Crystal & Symmetry & Functional & Formation energy [eV per atom] \\
\hline
trigonal K₃YTa₂O₈ & P3̄m1, No. 164 & r2SCAN & -2.9 \\
tetragonal VSeI & I4̄m2, No. 119 & r2SCAN+rVV10 & -0.9 \\
monoclinic BaCeCuS₄ & P2₁/m, No. 11 & r2SCAN & -1.7 \\
hexagonal AgAu₄Bi & P6/mmm, No. 191 & r2SCAN & 0.1 \\
monoclinic CsSbSiS₄ & P2₁/m, No. 11 & r2SCAN+rVV10 & -0.9 \\
orthorhombic BaRh₂Cu₃ & Cmcm, No. 63 & r2SCAN & -0.1 \\
hexagonal Mg₃NiGa₃Ge₂ & P6̄2m, No. 189 & r2SCAN & -0.2 \\
monoclinic BaMg₃Zn₂ & C2/m, No. 12 & r2SCAN & -0.1 \\
K2SnTeO6 & R3 & r2SCAN & -1.7 \\
orthorhombic Sc₃Ag₄Al₄ & Immm, No. 71 & r2SCAN & -0.3 \\
monoclinic Sc₂Zr₃NbN₆ & C2/m, No. 12 & r2SCAN & -1.9 \\
monoclinic KLiCdS₂ & C2/m, No. 12 & r2SCAN+rVV10 & -1.2 \\
trigonal NaBaLaCl₆ & P3̄1c, No. 163 & r2SCAN+rVV10 & -2.7 \\
triclinic C₁₂H₁₄Cl₂N₆O₄ & P1̄, No. 2 & r2SCAN+rVV10 & -0.2 \\
orthorhombic PbB₂S₄ & Cccm, No. 66 & r2SCAN & -0.6 \\
PbInBrF2 & P21/m & r2SCAN+rVV10 & -1.8 \\
hexagonal SrRuGe₃ & P6₃/mmc, No. 194 & r2SCAN & -0.4 \\
monoclinic MgGeN₂ & Cm, No. 8 & r2SCAN & -0.6 \\
Ba6Te3SCl2 & C2/m & r2SCAN+rVV10 & -2.2 \\
monoclinic Y₆Cu₂N & P2₁/c, No. 14 & r2SCAN & -0.5 \\
orthorhombic LaCu₆Zn₆ & Immm, No. 71 & r2SCAN & -0.2 \\
HfFeAl5 & P4/mmm & r2SCAN & -0.3 \\
orthorhombic LiBaAuSe₂ & Cmme, No. 67 & r2SCAN+rVV10 & -1.4 \\
monoclinic Cs₂S₅O₁₆ & P2₁, No. 4 & r2SCAN & -1.5 \\